Crystal & System & Method & Remark & Quadrupole coupling C_Q of ¹¹⁵In [MHz] \\
\hline
amorphous InGaZnO4 & In atom (bonded to 5 O; 3.66 Å from the defect) at an O vacancy holding one H (charge +1; as H on metal; the missing O was bonded to 1 In, 2 Ga and 1 Zn; nearest metals Ga at 1.8 Å, Zn at 2.1 Å, In at 2.3 Å, Ga at 2.3 Å and Ga at 3.4 Å) & HSE06 on r2SCAN geometries & such values missed their lab check, which had only other elements; a learned potential made the glass & -162 \\